Simulation summary

Task: estimate the r2SCAN+rVV10 result for fluorinated monoclinic ZrO2(001), with 7.5 bridging F per nm², after adsorbing 3.7 HF per nm² (1.07 nm² cell) (remark: from a provisional projection).
Answer: mean ICOHP of the intact back bonds to Zr before the modification (surface O bonded to 1 H of the added atoms) -6.77 eV and mean ICOHP of the intact back bonds to Zr after the modification (surface O bonded to 1 H of the added atoms) -4.42 eV